First-principles data

With r²SCAN, we obtain for GeLa2Ni (space group P2_1/m) an average La Bader charge of 1.23 e, an average Ni Bader charge of -1.08 e and an average Ge Bader charge of -1.38 e.
Calculations on C11H7N (space group P2_1) with r2SCAN+rVV10 yield an average C Bader charge of 0.07 e, an average H Bader charge of 0.07 e and an average N Bader charge of -1.29 e.